* K3RbF8 (Immm): PET-MAD-S 1.6 (machine-learned potential) (remark: doubtful: the cell and its end members may not have kept one structure) energy of mixing from RbF2 and KF2 in the I4/mmm structure 4.399 meV/atom